Computed values

| Compound | Case | Functional | Remark | ICOHP_avg before modification (unbroken backbonds to Pt neighbors, lifted surface Pt coordinated to 4 added Cl) [eV] | avg. ICOHP, intact back bonds to Pt (modified surface, lifted surface Pt bonded to 4 added Cl) [eV] |
|---|---|---|---|---|---|
| Cl adsorbed on clean Pt(110), coverage 18.4 nm⁻² | 0.87 nm² cell | r²SCAN+rVV10 | a rebuilt layer, which a real surface needn't reach; from a provisional projection; its electronic state is in doubt; r2SCAN+rVV10's magnetism here may be an artefact | -1.21 | -0.16 |